- bare (0001) face of beta-Si3N4, surface N atom (bonded to 2 Si, and to Ti of the adsorbate; 0.2 Å below the adsorbate-free surface's top heavy atom) beside intact adsorbed Ti(OiPr)4, adsorbate coverage of 0.67 per nm²: r2SCAN ΔSCF on r2SCAN+rVV10 geometries (remark: its lab check passed, but had no case like this; the surface is metastable, as it has a lower form) N 1s binding energy (referenced to the vacuum level of the adsorbate-free surface, calibrated to one measured line) 402.47 eV, nitrogen 1s core-electron binding energy shift (ΔCEBE) from the same level in the substrate -0.17 eV, N 1s XPS shift due to initial-state effects, measured from the substrate's own peak 0.17 eV, N 1s core-level shift from the substrate line (final-state part only) -0.34 eV
- (10-10) surface of AlN with one NH2 group bound to each outermost aluminum atom and one hydrogen atom to each outermost nitrogen atom, N atom (in C4H13N2Si; bonded to 2 C and Si; accepting an H bond from N; one of 2 alike) of the adsorbed product of the step N-H* + SiH(NMe2)3 → N-SiH(NMe2)2* + HNMe2, adsorbate coverage of 1.08 per nm²: r2SCAN ΔSCF on r2SCAN+rVV10 geometries (remark: its lab check passed, but had no case like this; the product may have lower forms) N 1s binding energy (referenced to the vacuum level of the adsorbate-free surface, calibrated to one measured line) 402.64 eV, nitrogen 1s core-electron binding energy shift (ΔCEBE) from the same level in the substrate 1.78 eV, N 1s XPS shift due to initial-state effects, measured from the substrate's own peak 0.79 eV, N 1s core-level shift from the substrate line (final-state part only) 0.99 eV
- hydroxylated α-cristobalite SiO2(101) (single silanols, 4.9 OH/nm²), N atom (in F4H3N2W; bonded to H, N and W; donating an H bond to O) of the adsorbed product of the step O-WF5* + N2H4 → O-WF4(NHNH2)* + HF (earlier: WF6 binds at O-H and loses F as HF), adsorbate coverage of 0.61 per nm²: r2SCAN ΔSCF on r2SCAN+rVV10 geometries (remark: its lab check passed, but had no case like this; the product may have lower forms) N 1s binding energy (referenced to the vacuum level of the adsorbate-free surface, calibrated to one measured line) 405.59 eV
- bare GaN(10-10), surface N atom (bonded to 3 Ga, and to Al of the adsorbate; level with the adsorbate-free surface's top heavy atom; one of 2 alike) beside intact adsorbed AlCl3, coverage 1.01 per nm²: PBEsol ΔSCF on r2SCAN+rVV10 geometries (remark: its lab check passed, but had no case like this; at best metastable, as a reacted form is lower) N 1s binding energy (referenced to the vacuum level of the adsorbate-free surface, calibrated to one measured line) 402.06 eV, nitrogen 1s core-electron binding energy shift (ΔCEBE) from the same level in the substrate -0.02 eV
- clean GaAs(110) slab, N atom (bonded to 2 C, and to Ga of the surface) of intact adsorbed Sn(NMe2)4, adsorbate coverage of 0.74 per nm²: HSE06 ΔSCF on r2SCAN+rVV10 geometries (remark: its lab check passed, but had no case like this; partly dissociated, with a bond stretched by over 18%) N 1s binding energy (referenced to the vacuum level of the adsorbate-free surface, calibrated to one measured line) 403.05 eV
- hydroxylated monoclinic ZrO2(-111), with 4.5 bridging OH per nm², N atom (in C7H10NZr; bonded to 2 C and Zr, and to Zr of the surface) of the adsorbed product of the step O-Zr(C5H5)(NMe2)2* → O-Zr(C5H5)(NMeCH2)* + HNMe2 (earlier: ZrCp(NMe2)3 binds at O-H and loses NMe2 as HNMe2), coverage 0.75 per nm²: r2SCAN ΔSCF on r2SCAN+rVV10 geometries (remark: its lab check passed, but had no case like this; the product may have lower forms) N 1s binding energy (referenced to the vacuum level of the adsorbate-free surface, calibrated to one measured line) 402.23 eV
- hydroxylated monoclinic HfO2(-111), with 2.3 terminal OH and 2.3 bridging OH per nm², N atom (in C12H30N4W; bonded to 2 C and W, and to Hf of the surface; N-C 1.47 to 1.48 Å, N-W 2.17 Å, N-surface Hf 2.47 Å) of reacted W(NtBu)2(NMe2)2 (turned into C12H31N4OW (with OH from the slab, on Hf and O)), coverage 0.57 per nm²: r2SCAN ΔSCF on r2SCAN+rVV10 geometries (remark: its lab check passed, but had no case like this; other products may be lower) N 1s binding energy (referenced to the vacuum level of the adsorbate-free surface, calibrated to one measured line) 402.98 eV
- bare NiSi(010), in the setting Pnma, whose b is the shortest axis, N atom (bonded to 2 C and Hf, and to Si of the surface; one of 2 alike) of intact adsorbed Hf(NEtMe)4, coverage 0.44 per nm²: r2SCAN ΔSCF on r2SCAN+rVV10 geometries (remark: its lab check passed, but had no case like this; the thin slab distorts; the surface is metastable, as it has a lower form) N 1s core-level binding energy relative to EF (calibrated against one experimental peak) 399.44 eV
- bare cubic TaN(100), distorted, N atom (bonded to 2 C and Hf, and to Ta of the surface; N-C 1.47 to 1.49 Å, N-Hf 2.28 Å, N-surface Ta 2.32 Å; one of 2 alike) of intact adsorbed Hf(NEtMe)4, coverage 0.65 per nm²: PBEsol ΔSCF on r2SCAN+rVV10 geometries (remark: its lab check passed, but had no case like this; the thin slab distorts; the surface is metastable, as it has a lower form; the slab is probably too thin, so it may be 0.4 eV off; the hole is probably overscreened in this small cell) N 1s core-level binding energy relative to EF (calibrated against one experimental peak) 399.23 eV, nitrogen 1s core-electron binding energy shift (ΔCEBE) from the same level in the substrate 0.60 eV
- amorphous HfO2 on amorphous In2O3, added N atom (bonded to 1 O at 1.46 Å, 1 In at 2.08 Å and 2 Hf at 2.16 to 2.52 Å; 0.4 Å into the amorphous In2O3 from the interface) at an O vacancy with 2 N in place of 2 O beside it (charge +2; 0.6 Å into the amorphous In2O3 from the interface) in a stack: PBEsol ΔSCF on HSE06 geometries (remark: atoms' shifts narrowly missed their lab check; one small model of the interface; includes a wider rearrangement of the stack) N 1s core-level binding energy referenced to the a-In2O3 VBM (calibrated against one experimental line) 396.78 eV
- adsorbate-free Pt (111) facet, N atom (in C2H6N; bonded to 2 C, and to 2 Pt of the surface) of the adsorbed product of the step SiMe3* → SiMe2* + Me* (earlier: SiMe3(NMe2) dissociates at its bond to NMe2), adsorbate coverage of 0.94 per nm²: RPBE ΔSCF on r2SCAN+rVV10 geometries (remark: its lab check passed, but had no case like this; the program warned about the relaxation's electronic state; the product may have lower forms) N 1s core-level binding energy relative to EF (calibrated against one experimental peak) 398.57 eV
- clean p(2×2)-reconstructed Si0.5Ge0.5(100) surface with asymmetric dimers, N atom (in C6H18N3Sn; bonded to 2 C and Sn; one of 2 alike) of reacted Sn(NMe2)4 (split into C6H18N3Sn (on Ge and Si) and C2H6N (on Si)), adsorbate coverage of 0.82 per nm²: r2SCAN ΔSCF on r2SCAN+rVV10 geometries (remark: its lab check passed, but had no case like this; one random arrangement of the alloy; other products may be lower) N 1s binding energy (referenced to the vacuum level of the adsorbate-free surface, calibrated to one measured line) 403.13 eV
- Si(100)-(2×1), with one OH and one H on each dimer, and every OH on the same side of the row, N atom (in C12H31MoN4; bonded to 2 C and Mo; accepting an H bond from O) of reacted Mo(NtBu)2(NMe2)2 (turned into C12H31MoN4 (with H from the slab, on O)), coverage 0.42 per nm²: PBEsol ΔSCF on r2SCAN+rVV10 geometries (remark: its lab check passed, but had no case like this; the surface is metastable, as it has a lower form; other products may be lower) N 1s binding energy (referenced to the vacuum level of the adsorbate-free surface, calibrated to one measured line) 402.49 eV
- clean amorphous InGaZnO4 surface, N atom (in C2H6N; bonded to 2 C, and to Ga and In of the surface) of the adsorbed product of the step Hf(NMe2)3* → Hf(NMe2)2* + NMe2* (earlier: Hf(NMe2)4 dissociates at its bond to NMe2), adsorbate coverage of 0.86 per nm²: HSE06 ΔSCF on r2SCAN+rVV10 geometries (remark: its lab check passed, but had no case like this; one small patch, and a learned potential made the glass; the product may have lower forms) N 1s binding energy (referenced to the vacuum level of the adsorbate-free surface, calibrated to one measured line) 405.09 eV
- bare Ge(100), with buckled dimers (p(2×2)), N atom (in C8H24N4Ta; bonded to 2 C and Ta; N-C 1.45 to 1.46 Å, N-Ta 1.96 Å; one of 2 alike) of the adsorbed product of the step Ta(NMe2)5 → Ta(NMe2)4* + NMe2*, coverage 0.78 per nm²: r2SCAN ΔSCF on r2SCAN+rVV10 geometries (remark: its lab check passed, but had no case like this; the product may have lower forms) N 1s binding energy (referenced to the vacuum level of the adsorbate-free surface, calibrated to one measured line) 403.40 eV
- TiN(111), with a full layer of NH in the places of the next N, surface N atom (bonded to 3 Ti, and to C of the adsorbate; 0.2 Å above the adsorbate-free surface's top heavy atom) beside intact adsorbed CO, coverage 1.08 per nm²: RPBE ΔSCF on r2SCAN+rVV10 geometries (remark: its lab check passed, but had no case like this; an idealized termination; a bond of the surface opens) N 1s core-level binding energy relative to EF (calibrated against one experimental peak) 399.12 eV, nitrogen 1s core-electron binding energy shift (ΔCEBE) from the same level in the substrate 1.90 eV
- clean InP(110) slab, N atom (in C6H18N3Ti; bonded to 2 C and Ti; one of 2 alike) of the adsorbed product of the step Ti(NMe2)4 → Ti(NMe2)3* + NMe2*, adsorbate coverage of 0.68 per nm²: PBEsol ΔSCF on r2SCAN+rVV10 geometries (remark: its lab check passed, but had no case like this; the product may have lower forms) N 1s binding energy (referenced to the vacuum level of the adsorbate-free surface, calibrated to one measured line) 403.57 eV
- adsorbate-free W (110) facet, N atom (in C12H30MoN4; bonded to 2 C and Mo) of reacted Mo(NtBu)2(NMe2)2 (split into C10H24MoN3 (on W) and C2H6N (on W)), adsorbate coverage of 0.67 per nm²: r2SCAN ΔSCF on r2SCAN+rVV10 geometries (remark: its lab check passed, but had no case like this; other products may be lower) N 1s core-level binding energy relative to EF (calibrated against one experimental peak) 397.75 eV